DFT results

- Pt (Fm-3m), Ta on Pt's site at the coherent twin boundary on (111): DFT-r2SCAN (remark: not checked against measurements; the reference site may not be converged) segregation energy at the site closest to the fault plane (negative = bound) -0.040 eV, ΔE_seg (most favorable site near the fault, negative = segregation favored) -0.045 eV